Calculated properties

Crystal & Space group & Method & Result \\
\hline
La3PdN & Pnma & DFT (r2SCAN) & N(E$_{F}$) 0.86 per eV per atom \\
Cl$_{8}$Fe$_{2}$KNa & C2/m & r2SCAN+U+rVV10 shifted to the HSE06 gap & refractive index extrapolated to infinite wavelength 1.71; ε$_{inf}$ 2.93; optical constant n at 589 nm 1.77; long-wavelength Δn 0.044; birefringence Δn at 589 nm 0.053; Abbe number 16 \\